Task: estimate the PBE result for a (11-20)-oriented surface of hafnium tantalum nitride HfTaN2 in P-6m2 (6.0 Å thick film) (remark: doubtful: it includes the strain energy of another functional's geometry).
Answer: surface energy γ 2.4 J/m^2

Task: estimate the PBE result for B3N2As(100) surface in Imm2 (4.3 Å thick film).
Answer: VBM depth below vacuum 5.7 eV